{"compound": "wurtzite gallium(III) nitride", "space_group": "No. 186", "system": "(Al_Ga + Fe_Ga) complex, charge 0, spin 5/2, about C1 symmetry, nucleus: Fe with 4 N at 1.96 to 1.97 Å, part of the defect and with the most spin", "method": "hybrid DFT (HSE06)", "remark": "transition-metal guests' couplings missed their lab check; the orbital term is left out, and may be large", "⁵⁷Fe principal HFCC (least of the three by magnitude) [MHz]": -15.4, "principal component of the ⁵⁷Fe hyperfine tensor (second largest in magnitude) [MHz]": -15.5, "largest-magnitude principal value of the ⁵⁷Fe hyperfine tensor [MHz]": -15.5, "core-polarization contribution to the ⁵⁷Fe isotropic hyperfine coupling constant [MHz]": -27.4}
{"compound": "bare W(110)", "system": "surface W atom (bonded to 10 W, and to O and C of the adsorbate; 0.1 Å above the adsorbate-free surface's top heavy atom; one of 3 alike) beside the adsorbed product of the step Ni(CO)4 → Ni(CO)3* + CO*, coverage 0.88 per nm²", "method": "RPBE ΔSCF on r2SCAN+rVV10 geometries", "remark": "its lab check passed, but had no case like this; the product may have lower forms", "EB(W 4f7/2) (EF = 0, calibrated to one experimental line) [eV]": 31.48, "ΔEB(W 4f7/2) relative to the substrate line [eV]": 0.09}
{"compound": "Mo(PF3)6 adsorbed on Si-terminated tetragonal MoSi2(112) precovered with 3.6 CH3 per nm²", "system": "1.65 nm² cell", "method": "rev-vdW-DF2", "remark": "this method missed its lab check on clean surfaces", "adsorbate binding energy (negative = attractive) [eV]": -0.54, "adsorption energy penalty vs. the clean surface (positive = weaker binding) [eV]": -0.03}
{"compound": "gaseous GeH2Br2", "system": "name: dibromogermane", "method": "binary-encounter-Bethe (BEB) theory on G0W0 levels//ωB97X-D3(BJ)", "remark": "this method missed its lab check", "σ_max (total electron-impact ionization) [Å²]": 12.7}
{"compound": "HZO (HfZrO4)", "space_group": "No. 7", "system": "(La_Hf + Mg_Hf) complex, polar orthorhombic phase, Hf and Zr in alternate (001) planes, charge 0, spin 1/2, about C1 symmetry, nucleus: Mg with 6 O at 2.00 to 2.27 Å, part of the defect, 3.09 Å from the atom with the most spin", "method": "r2SCAN on HSE06 geometries", "remark": "a lower, rearranged state exists; the isotropic part lacks core polarization", "isotropic hyperfine constant a(²⁵Mg) [MHz]": 0.26, "anisotropic ²⁵Mg hyperfine coupling constant b (A∥ = a + 2b) [MHz]": -0.11}
{"compound": "near-interface O vacancy complexed with 2 F atoms at a-SiO2/β-Ga2O3(-201)", "system": "1.0 Å into the β-Ga2O3 from interface 1", "method": "hybrid DFT (HSE06)", "remark": "one site in one model; this method missed its lab check", "isotropic 17O hyperfine parameter at the most spin-polarized atom in charge state +1 [MHz]": -47.0}
{"compound": "4-atom molybdenum nucleus on the clean monoclinic ZrO2(-111) surface", "system": "lowest form found, unreacted with the surface", "method": "r2SCAN+rVV10", "remark": "this method missed its lab check; rests on an intact structure that is metastable against reacting with the surface", "Eb/n relative to isolated adatoms (positive = attractive) [eV]": 2.17, "adatom detachment energy (one atom, final state an isolated adatom) [eV]": 3.20}
{"compound": "Cu(dmap) adsorbed on Al/Cu-terminated η2-CuAl(001) (axes b < c < a)", "system": "dmap: 1-dimethylamino-2-propoxide", "method": "rev-vdW-DF2", "length of the Cu–N bond in the adsorbed state [Å]": 2.13, "length of the longest C-N bond within the adsorbed species [Å]": 1.48}
{"compound": "Nb4N3", "space_group": "I4/mmm", "system": "Pd migration by the vacancy mechanism, on Nb's site, paired with a vacancy of Nb", "method": "optB86b-vdW on r2SCAN geometries", "remark": "the same calculation in r2SCAN missed its lab check", "Ea for diffusion at constant cv [eV]": 3.07}
{"compound": "amorphous Ga2O3", "system": "O atom (neighbours Ga at 1.81 Å (which has 4 O), Ga at 1.84 Å (4 O), Ga at 2.03 Å (5 O)), defect-free, quenched sample 7, 1 eV broadening, energy scale calibrated to ZnO's measured peak", "method": "r2SCAN with a full core hole", "remark": "such values missed their lab check; a learned potential made the glass", "rising-edge energy at 0.25 Mb in the O K-edge absorption spectrum [eV]": 532.13, "centroid energy of the O K-edge absorption spectrum between 528 and 548 eV [eV]": 539.11, "1st peak energy in O K-XANES (of 3 peaks) [eV]": 534.4, "energy of the 2nd of 3 peaks in the O K-edge XANES [eV]": 539.1, "O K-edge XAS peak energy E_peak (3rd of 3) [eV]": 542.1}
{"compound": "t-HfO2:Ho (P42/nmc) with 6.25% Ho on the cation sublattice and 1.56% charge-compensating V_O on the O sublattice", "system": "stress-free, one quasi-random Hf30Ho2O63 cell", "method": "HSE06 on r2SCAN+rVV10 geometries", "remark": "not checked against measurements; 4f levels left out", "computed E_gap (counting any defect levels) [eV]": 6.1}
{"compound": "SiHCl3 on Si-terminated NbSi2(10-12) with 9.1 Cl atoms per nm² preadsorbed", "system": "1.53 nm² cell", "method": "rev-vdW-DF2", "remark": "the surface itself rearranges; the layer rearranges into a lower form than its reference; an adsorbed state may be short-lived; the layer has a lower arrangement that the search missed; the search may have missed a lower arrangement of the layer; may include a further rebuilding of the surface", "net Bader charge of the adsorbate [e]": 0.00, "change in work function due to adsorption [eV]": 0.18, "highest harmonic vibrational frequency of the adsorbate [cm^-1]": 2253}
{"compound": "low-cristobalite SiO2(101) (single-silanol coverage: 4.9 nm⁻²)", "system": "band of the bend of OH bonded to Si (mixed with the motion of the slab's own bonds; Si-O stretch of OH bonded to Si; the lower in wavenumber of 2 such; 2 modes per cell) at the reacting site before the step O-HfCl3* + O → O-HfOCl2* + Cl (earlier: HfCl4 binds at O-H and loses Cl as HCl), 1.6 nm² cell", "method": "DFT (PBEsol)", "remark": "such values missed their lab check in r2SCAN+rVV10; less sure, as it couples to atoms that were held", "intensity-weighted band centre (harmonic) [cm^-1]": 843}
{"compound": "SiO2 on Si0.75Ge0.25(001) strained to Si", "system": "Si atom (bonded to 1 H at 1.48 Å, 2 O at 1.63 to 1.64 Å and 1 Si at 2.36 Å; bonded to the added H; 0.1 Å into the Si0.75Ge0.25 from the interface) at interstitial H (charge 0; spin moment 1 μB; 0.9 Å into the amorphous SiO2 from the interface) in a stack", "method": "hybrid DFT (HSE06)", "remark": "one small model of the interface; the alloy is an ordered stand-in", "silicon partial atomic charge (IAO scheme, ground state) [e]": 1.15}
{"compound": "near-interface hydrogen interstitial in a-Al2O3/ML-MoS2", "system": "0.3 Å into the monolayer MoS2 from interface 2, bonded to 1 O at charge +1, bonded to 1 S at charge -1", "method": "HSE06+D3(BJ)", "remark": "one site in one model; one charge is only metastable; includes a wider rearrangement of the stack; its depth differs with its charge; this method missed its lab check", "defect level (+1/0) above the valence band edge of monolayer MoS2 [eV]": 5.12, "trap depth ε(+1/0) below the monolayer MoS2 CBM [eV]": -3.00, "trap energy ET − EV for the +1/0 transition, with respect to the a-Al2O3 valence band [eV]": 6.25, "(+1/0) charge transition level below the CBM of amorphous Al2O3 [eV]": -0.81, "defect level (+1/-1) above the valence band edge of monolayer MoS2 [eV]": 3.52, "trap depth ε(+1/-1) below the monolayer MoS2 CBM [eV]": -1.40}
{"compound": "rutile germania", "system": "Fe_i defect, with the pure elements as reservoirs", "method": "rev-vdW-DF2 with HSE06 band edges", "remark": "a lower state may be missing; not checked against measurements", "formation energy ΔEf with the Fermi level at the center of the bandgap [eV]": 2.27, "lowest-formation-energy charge state at midgap [e]": 2}
{"compound": "H_fcc/Ru(0001) at θ_H = 1", "system": "N atom (bonded to 2 H and C, and to Ru of the surface; donating an H bond to O) of intact adsorbed (3-aminopropyl)triethoxysilane, coverage 0.63 per nm²", "method": "PBEsol ΔSCF on r2SCAN+rVV10 geometries", "remark": "not checked against measurements; at best metastable, as a reacted form is lower", "core-level N 1s binding-energy shift (relative to N bonded to 2 H and C in gaseous APTES, after adding the adsorbate-free surface's work function) [eV]": -0.41}
{"compound": "the product complex of the gas-phase ligand exchange AlHCl2 + AlH3 → AlH2Cl + AlH2Cl", "system": "singlet", "method": "ωB97X-D3(BJ)", "Al-Cl internuclear distance for the bond formed in going from reactants to products [Å]": 2.09, "Al-Cl Mayer bond order (bond formed by the reaction)": 1.18}
{"compound": "dinickel silicide (Ni2Si)", "space_group": "No. 62", "system": "titanium diffusion by exchange with a vacancy, on Ni's site, paired with a vacancy of Ni, axes b < a < c", "method": "RPBE on r2SCAN geometries", "remark": "not checked against measurements", "binding energy of the solute–vacancy pair (positive values mean binding) [eV]": 0.22}
{"compound": "InGaZnO4:Re (R3m, 11.1% substitution on the In site, [Re] = 1.4×10²¹ cm⁻³)", "system": "crystal with Ga and Zn in separate layers, periodic array of neutral dopants, at the undoped r2SCAN lattice, no spin-orbit coupling", "method": "LAK on r2SCAN geometries", "remark": "not checked against measurements", "centroid of the majority-spin Re d resonance in the conduction band, measured from the valence band maximum [eV]": 5.43, "bottom of the majority-spin Re d level in the conduction band, above the valence band edge [eV]": 5.10, "maximum energy of the majority-spin Re d-like conduction-band resonance above E_VBM [eV]": 5.84, "occupancy of the majority-spin Re d-like state in the CB [%]": 0.0, "Re character of the majority spin Re d-derived conduction-band level [%]": 35}
{"compound": "monoclinic HfO2(-111) with oxygen replaced by sulfur at 0.8 per nm², starting from the clean surface", "system": "recoil ejection of Hf from the surface, kick along the outward normal to the Hf atom, which has 5 Hf-O and 1 Hf-S bonds to the surface and lies 1.13 Å below the highest atom, 1.31 nm² cell at 0 K, one trajectory after a recoil of 17.93 eV, the departing fragment being the kicked atoms with any ligands that hung on them, less any that have broken away", "method": "r2SCAN molecular dynamics", "Δz of the departing fragment at 129.43 fs [Å]": 3.50, "Δz of the departing fragment at 170.8 fs [Å]": 4.00, "Δz of the departing fragment at 231.33 fs [Å]": 4.51, "Δz of the departing fragment at 284.56 fs [Å]": 5.01}
{"compound": "Al3O3N (amorphous)", "system": "one Kr atom, at one cell's bottleneck, in a ring of 6 Al, 3 N and 3 O atoms, centred 1.59 Å from the nearest atom of the undisturbed glass, closest contact Kr to Al 2.43 Å, at the transition state", "method": "r2SCAN+rVV10", "remark": "a learned potential made the glass; bonds of the glass change; one of the path's saddles is unconfirmed, so the barrier may be too low; a lower path may be missing", "highest harmonic normal-mode frequency of the gas species with the glass network fixed [cm^-1]": 230, "harmonic vibrational frequency of the guest's 2nd highest mode with the glass atoms frozen [cm^-1]": 190}
{"compound": "HfO2 (Pbcn, SG 60) with aluminum at 12.5% of cation sites, charge neutrality being kept by oxygen vacancies at 3.12% of oxygen sites", "system": "clamped to the polar phase's (001) plane at -2% biaxial strain, in its own lowest orientation, one quasi-random Hf28Al4O62 cell", "method": "HSE06 on r2SCAN+rVV10 geometries", "remark": "not checked against measurements; a more distorted form of the stress-free polar phase is lower", "energy above the polar Pca2_1 film [meV per formula unit]": -85.2}
{"compound": "an intermediate of the gas-phase protolysis Pt(CH2CHCH2)2 + HI → Pt(CH2CHCH2)I + CH3CHCH2", "system": "singlet, whose only reacting bonds are the old Pt-C and the new Pt-I", "method": "ωB97M-V//ωB97X-D3(BJ)", "remark": "not checked against measurements", "relative enthalpy ΔH at 298 K (isolated reactants taken as zero) [kJ mol⁻¹]": -24.2}
{"compound": "a-GaZnO (Ga:Zn = 1:1)", "system": "O atom (neighbours Ga at 1.81 Å (which has 4 O), Zn at 1.89 Å (4 O), Zn at 1.95 Å (4 O); 2.65 Å from the defect) at interstitial H (charge -1; as H on metal; nearest metals Zn at 1.6 Å, Zn at 1.7 Å, Ga at 2.8 Å, Ga at 3.3 Å and Zn at 3.4 Å)", "method": "DFT (r2SCAN)", "remark": "such values missed their lab check; a learned potential made the glass; usually not the lowest form at this charge; includes a lasting rearrangement of the glass", "¹⁷O quadrupole coupling constant (C_Q) [MHz]": 4.79, "electric field gradient asymmetry parameter": 0.36}
{"compound": "gaseous Ru(NH2)", "system": "name: amidoruthenium", "method": "binary-encounter-Bethe (BEB) theory on G0W0 levels//ωB97X-D3(BJ)", "remark": "not checked against measurements", "total electron impact ionisation cross-section at 50 eV [Å²]": 11.3, "total electron impact ionisation cross-section at 70 eV [Å²]": 11.6, "total electron impact ionisation cross-section at 100 eV [Å²]": 11.1, "total electron impact ionisation cross-section at 200 eV [Å²]": 8.80, "total electron impact ionisation cross-section at 500 eV [Å²]": 5.19, "total electron impact ionisation cross-section at 1000 eV [Å²]": 3.15}
{"compound": "the aqueous cleavage of the Si-N bond of Si(NH2)F2-NHSiH3 (a cluster model of silicon nitride) by OH⁻ with N(CH3)4⁺", "system": "3 further explicit waters, etchant at 1 mol/L, its parts already together, associative path", "method": "ωB97M-V/SMD//B3LYP-D4", "remark": "this method missed its lab check; the change with temperature is unreliable; ωB97M-V's Si-N barriers are far below those from measured etch rates", "Gibbs free energy barrier at 80 °C (largest rise from the reactants or any preceding minimum) [kJ mol⁻¹]": 62.1, "lg(k/s⁻¹) per bond from Eyring theory at 80 °C and c(preassociated etchant) = 1 mol/L": 3.7}
{"compound": "w-aluminum nitride", "system": "(C_N + Zr_Al) complex, charge -1, spin 1/2, about Cs symmetry, nucleus: Al with 4 N at 1.87 to 1.93 Å, 2.91 Å from the atom with the most spin, mean of 2 alike", "method": "hybrid DFT (HSE06)", "²⁷Al quadrupolar coupling constant [MHz]": -2.71, "asymmetry parameter η": 0.10, "Voronoi spin population of the atom [electrons]": 0.050, "p-orbital spin population in the atom's PAW sphere [electrons]": 0.004, "d-orbital spin population in the atom's PAW sphere [electrons]": 0.006}
{"compound": "atomic silicon (one atom) on free-standing pristine ML 1H-WS2", "system": "at the transition state for passing through", "method": "r2SCAN+rVV10", "remark": "bonds of the sheet break open", "perpendicular distance to the sheet mid-plane [Å]": 0.75, "net atomic charge of Si from Bader analysis [e]": 1.92, "site-projected magnetic moment of Si inside its PAW sphere [Bohr magnetons]": 0.00, "closest Si···S contact distance between guest and sheet [Å]": 2.15, "closest Si···W contact distance between guest and sheet [Å]": 2.30, "maximum atomic displacement in the sheet [Å]": 0.54}
{"compound": "Ti2AlC", "space_group": "No. 194", "system": "V_Ti–F complex, F next to 3 Ti, one Al atom moved from its own site to a site of Ti", "method": "r2SCAN+rVV10 on rescaled r2SCAN geometries", "remark": "not checked against measurements; the lone vacancy reconstructs, with one Al atom moved from its own site to a site of Ti", "interstitial F–vacancy binding energy without zero-point correction (positive = attractive) [eV]": 1.91, "F–vacancy binding energy (relative to interstitial F, positive for attraction, with r2SCAN ZPE correction) [eV]": 1.90}
{"compound": "Sc-P co-doped m-Hf0.5Zr0.5O2 (P21/c), 6.25 cat% Sc and 6.25 cat% P", "system": "stress-free, one quasi-random Hf14Zr14Sc2P2O64 cell", "method": "r2SCAN+rVV10", "remark": "not checked against measurements", "minimum pseudocubic lattice parameter [Å]": 5.129, "intermediate-length cell edge in the pseudocubic setting [Å]": 5.162, "largest pseudocubic lattice parameter [Å]": 5.339}
{"compound": "tetragonal P42/nmc ZrO2 with Zn and W substituting 6.25% and 6.25% of the cations, respectively", "system": "stress-free, one quasi-random Zr28Zn2W2O64 cell", "method": "DFT (PBEsol)", "remark": "the same calculation in r2SCAN+rVV10 missed its lab check", "energy referenced to the polar Pca21 structure [meV per formula unit]": 7.9}